Simulation summary

Y₃Ni₂Ag₃ (P-62m, no. 189) was studied in MS1 (remark: doubtful: the average over energy may be far from the value at the Fermi level itself, and can even change the other way), where its D(E) averaged from about 0.2 eV below to about 0.2 eV above EF equals 0.696 states/eV per atom. zinc-blende CuCl (F-43m) was studied in GW (G0W0 from PBE), where its calculated band gap Eg equals 1.28 eV. In experiments on it, the band gap is 3.4 eV (0 K). Within SevenNet-l3i5 (machine-learned potential), IrNi₆ (R-3m, no. 166) (remark: without LO-TO splitting) is found to have a highest Γ-point phonon frequency of 309 cm-1. Within HSEsol, Li₂CdGeS₃Se (Cm, no. 8) is found to have a calculated band gap Eg of 3.01 eV. Within r2SCAN, Sc3Hf2ZrRu3Ir3 (Imm2) (-2.25% biaxial strain in the (010) plane) is found to have a calculated band gap Eg of 0.00 eV. Within r2SCAN, Mo3Pt2NiSi3 (P3m1) is found to have a K0 of 188 GPa. KMgBiBr₆ (P312, no. 149) (at 3 GPa) was studied in HSE06, where its average volume per atom equals 31.0 Å³ per atom. Within r2SCAN, Zr₄N₂O₅ (I4cm, no. 108) is found to have a lowest zone-centre optic mode frequency (negative when imaginary) of 129.2 cm-1, a mean electronic dielectric constant ε∞ of 5.976, an isotropically averaged refractive index n(λ → ∞) of 2.445 and a birefringence Δn (ne − no) of -0.002.